When Cl_C-P_C in 4H-carborundum (space group P6₃mc, #186) (4H polytype, charge -1, spin 1/2, on the hexagonal site of C and the quasi-cubic site of C, about C1 symmetry) is calculated with DD-PBE0 on HSE06 geometries (remark: probably depends on the cell's size), the total carbon spin population is 0.28 electrons, the total chlorine spin population is 0.02 electrons, the total phosphorus spin population is 0.00 electrons and the total silicon spin population is 0.69 electrons.
We ran r²SCAN on HSE06 geometries on Sb on C's site in C (space group Fd-3m) (charge 0, spin 1/2, about C3v symmetry) (remark: the cell is far too small for this state) and found that its total carbon spin population is 0.96 electrons and its total antimony spin population is 0.04 electrons.